Computed values

1. EuVSi₃ [P6₃/mmc, No. 194]: PBE+U net moment 0.00 μB per atom
2. Ag3GaO3 [R32]: SevenNet-0 (machine-learned potential) volume 15.3 Å³ per atom